Computed values

When trigonal Cd$_2$MgS$_3$ (No. 164) (-1% equibiaxial strain in (0001)) is calculated with GGA-PBEsol (remark: without LO-TO splitting), the highest phonon wavenumber at q = 0 (without LO–TO splitting) is 323 cm-1.
We ran GGA-PBEsol on tetragonal Al$_3$Cu$_4$Ti (No. 139) and found that its density of states within about 0.2 eV of the Fermi energy is 0.564 states/eV per atom, its shear modulus (VRH average) is 44.43 GPa, its E$_{Hill}$ is 120.1 GPa, its C$_{11}$ is 232.0 GPa, its C$_{12}$ is 58.34 GPa and its C$_{13}$ is 125.5 GPa.
We ran LDA on orthorhombic Ag$_2$AsS$_3$ (No. 44) (-3% equibiaxial strain in (100)) and found that its calculated electronic band gap is 0.00 eV.
When LiCdPO4 (I-4) is calculated with GGA-PBEsol, the softest optical mode frequency at q = 0 (negative if unstable) is 128.8 cm-1, the direction-averaged optical dielectric constant is 2.832, the directionally averaged long-wavelength refractive index is 1.683 and the n$_e$ − n$_o$ is 0.014.
When MgCdHg2S4 (I-42m) is calculated with r²SCAN, the cell volume per atom is 25.0 Å^3/atom.
We ran GAM on trigonal BrCaO$_6$Tl (No. 149) and found that its cell volume per atom is 14.1 Å^3/atom.
When K2Cd2OSe2 (C2/m) (+1.5% biaxial strain in the (010) plane) is calculated with r²SCAN, the strain-induced change in total energy is 1.948 meV/atom and the mean in-plane stress (negative in compression) is 0.807 GPa.
When rhombohedral AlGa$_3$Mg$_2$O$_8$ (No. 160) (-2.25% equibiaxial strain in (0001)) is calculated with r²SCAN, the strain-induced change in total energy is 13.65 meV/atom and the mean in-plane stress (negative in compression) is -9.969 GPa.
When tetragonal CrFe$_2$NSc (No. 123) is calculated with GAM, the density of states within about 0.4 eV of the Fermi energy is 0.924 states/eV per atom, the spin polarisation of the electronic states near the Fermi level is 3.48 % and the largest single-site spin moment (m$_{max}$) is 2.524 Bohr magnetons.
We ran HSEsol on AlNaRb<sub>2</sub>Cl<sub>6</sub> (Fm-3m) and found that its photon energy at which the absorption coefficient reaches 10 μm⁻¹ is 7.274 eV, its R(589 nm) is 6.528 %, its RI at 589 nm is 1.686, its 589 nm extinction coefficient is 0.000, its RI at 193 nm is 1.969 and its 193 nm extinction coefficient is 0.066.
When orthorhombic As$_2$MoTa (No. 44) (+2% biaxial strain in (100), no Poisson relaxation) is calculated with r²SCAN, the ρ(300 K) is 31.1 μΩ·cm.
When trigonal ordered In$_{0.5}$Ga$_{0.5}$Se (No. 156) (strained +3% in shear between [11-20] and [0001]) is calculated with RS-DDH, the calculated electronic band gap is 1.41 eV.
When La2BiSb (P4/mmm) is calculated with PET-OMat-S (machine-learned potential) (remark: without LO-TO splitting), the highest phonon wavenumber at q = 0 (without LO–TO splitting) is 119 cm-1.
When Sn2Si2CGe3 (Amm2) (-1.5% uniaxial strain along [001]) is calculated with GGA-PBEsol (remark: doubtful: the k-mesh, or the interpolation on it, may be too coarse), the density of states within about 0.2 eV of the Fermi energy is 0.158 states/eV per atom.
When tetragonal FePd$_3$ (No. 123) is calculated with PBEsol+DMFT, the max. long-lived d moment (PM state) is 2.972 Bohr magnetons and the maximum short-time (τ = 0) d-shell moment is 3.082 Bohr magnetons.
We ran GGA-PBEsol on cubic ordered Mg$_{0.75}$Hg$_{0.25}$Te (No. 215) and found that its formation energy from the elements is -0.64 eV atom⁻¹.
We ran r²SCAN on tetragonal Au$_6$PdZn (No. 139) (remark: without LO-TO splitting) and found that its highest phonon wavenumber at q = 0 (without LO–TO splitting) is 176 cm-1.
When Li2H4O2BrI (Pmm2) (-1% uniaxial strain along [001]) is calculated with LDA, the strain-induced change in total energy is 0.163 meV/atom and the uniaxial stress σ (positive in tension) is -0.404 GPa.
We ran GGA-PBEsol on orthorhombic CaRh$_4$Sn$_4$Sr (No. 65) (under uniaxial strain of +3% in the [001] direction) and found that its softest optical mode frequency at q = 0 (negative if unstable) is 51.98 cm-1.
When monoclinic CdMg$_2$Te$_4$Zn (No. 6) (-1.2% equibiaxial strain in (001)) is calculated with AM05, the strain-induced change in total energy is 1.742 meV/atom and the mean in-plane stress (negative in compression) is -0.686 GPa.
When orthorhombic Nb$_8$Sn (No. 69) is calculated with HSE, the cell volume per atom is 18.2 Å^3/atom.
When trigonal AlAs$_2$In$_5$P$_4$ (No. 156) is calculated with TASK (remark: doubtful), the average electron effective mass is 0.13 m0.
We ran BLYP on cubic PtRuScZr (No. 216) (+1% equibiaxial strain in (001)) (remark: doubtful) and found that its strain-induced change in total energy is 0.087 meV/atom.
When L12 Ni$_3$Pt (No. 221) (-2% equibiaxial strain in (110)) is calculated with r²SCAN+SOC, the calculated electronic band gap is 0.00 eV.